{"formula": "NbRh", "sg": "Pmma", "case": "(100) surface, 6.8 Å film", "xc": "PBEsol", "N(E) within ~0.2 eV of EF [states/eV per atom]": 1.182}
{"formula": "BaSrPd2P2", "sg": "P-3m1", "xc": "r²SCAN", "N(E) within ~0.2 eV of EF [states/eV per atom]": 0.597}
{"formula": "V2Ir3Al (110) surface", "sg": "P4/mmm, #123", "case": "d_slab = 3.9 Å", "xc": "HSE06", "N(E) within ~0.2 eV of EF [states/eV per atom]": 0.633}
{"formula": "PdAgSn4", "sg": "P4/mmm, #123", "xc": "PBEsol", "N(E) within ~0.2 eV of EF [states/eV per atom]": 0.402}
{"formula": "orthorhombic TiPd martensite (100) surface", "case": "d_slab = 6.8 Å", "xc": "TASK", "N(E) within ~0.2 eV of EF [states/eV per atom]": 1.283}
{"formula": "ScZn2 (10-10) surface", "sg": "P63/mmc, #194", "case": "d_slab = 13.5 Å", "xc": "r²SCAN", "N(E) within ~0.2 eV of EF [states/eV per atom]": 0.786}
{"formula": "Hf3O (11-20) surface", "sg": "P6322, #182", "case": "d_slab = 5.5 Å", "xc": "r2SCAN+D3(BJ)", "N(E) within ~0.2 eV of EF [states/eV per atom]": 0.843}
{"formula": "Pt7Ag4 (001) surface", "sg": "C2/m, #12", "case": "d_slab = 6.7 Å", "xc": "SG4", "N(E) within ~0.2 eV of EF [states/eV per atom]": 1.099}
{"formula": "Co2AlSi", "case": "thin (110)-oriented layer, ≈8-Å-thick layer with the outermost Al substituted by Ga, indices in the ordered crystal's lattice basis", "xc": "HISS", "N(E) within ~0.2 eV of EF [states/eV per atom]": 0.253, "spin polarisation of the electronic states near the Fermi level [%]": 13.63, "maximum local spin moment [μB]": 1.139}
{"formula": "TiF", "sg": "R-3m, #166", "case": "two-dimensional (2D) nanosheet, 1-layer", "xc": "r²SCAN", "N(E) within ~0.2 eV of EF [states/eV per atom]": 0.326}
{"formula": "LaPd2Sn2", "sg": "C2/m", "xc": "r²SCAN", "N(E) within ~0.2 eV of EF [states/eV per atom]": 0.501}
{"formula": "WTiSiC3", "sg": "P3m1, #156", "xc": "mBEEF", "N(E) within ~0.2 eV of EF [states/eV per atom]": 0.358}
{"formula": "IrCoGe2 (110) surface", "sg": "Fm-3m, #225", "case": "d_slab = 6.3 Å", "xc": "r²SCAN", "N(E) within ~0.2 eV of EF [states/eV per atom]": 0.548, "spin polarisation of the electronic states near the Fermi level [%]": -4.86, "maximum local spin moment [μB]": 1.544}
{"formula": "Nb4AuAlC2 (11-20) surface", "sg": "P-6m2, #187", "case": "d_slab = 4.7 Å", "xc": "PBEsol", "N(E) within ~0.2 eV of EF [states/eV per atom]": 0.584}
{"formula": "Rh8Cu", "sg": "I4/mmm", "case": "(110) surface, 5.6 Å film", "xc": "r2SCAN+SOC", "N(E) within ~0.2 eV of EF [states/eV per atom]": 1.268}
{"formula": "Zr4C3P", "sg": "R-3m, #166", "xc": "HSE06", "N(E) within ~0.2 eV of EF [states/eV per atom]": 0.127}
{"formula": "CaNbO3", "sg": "R3c", "case": "(11-20) surface, 8.3 Å film", "xc": "PBEsol", "N(E) within ~0.2 eV of EF [states/eV per atom]": 0.398}
{"formula": "Cr2Mn3Al (110) surface", "sg": "P4/mmm, #123", "case": "d_slab = 7.9 Å", "xc": "PBEsol", "remark": "doubtful", "N(E) within ~0.2 eV of EF [states/eV per atom]": 0.915, "spin polarisation of the electronic states near the Fermi level [%]": -31.88, "maximum local spin moment [μB]": 2.628}
{"formula": "Sc5SbTe4 (100) surface", "sg": "I4/m, #87", "case": "d_slab = 9.2 Å", "xc": "r²SCAN", "N(E) within ~0.2 eV of EF [states/eV per atom]": 0.683}
{"formula": "MoAl", "sg": "Fd-3m, #227", "xc": "TM", "N(E) within ~0.2 eV of EF [states/eV per atom]": 0.268}
{"formula": "Co3Pd", "sg": "P63/mmc, #194", "xc": "WC", "N(E) within ~0.2 eV of EF [states/eV per atom]": 0.624, "spin polarisation of the electronic states near the Fermi level [%]": -53.34, "maximum local spin moment [μB]": 1.878}
{"formula": "PtAg", "case": "thin (110)-oriented layer, t_film ≈ 8 Å, surface ∥ parent {100}_cubic", "xc": "r²SCAN", "N(E) within ~0.2 eV of EF [states/eV per atom]": 0.631}
{"formula": "Fe2Co2PtNi (10-10) surface", "sg": "P-3m1, #164", "case": "d_slab = 14.0 Å", "xc": "HISS", "remark": "doubtful: the cells may be in different spin or electronic states, so their differences needn't come from the stated change", "N(E) within ~0.2 eV of EF [states/eV per atom]": 0.168, "spin polarisation of the electronic states near the Fermi level [%]": 47.83}
{"formula": "CaAg2Zn2 (100) surface", "sg": "I4/mmm, #139", "case": "d_slab = 4.2 Å", "xc": "HSE06", "remark": "doubtful", "N(E) within ~0.2 eV of EF [states/eV per atom]": 0.387}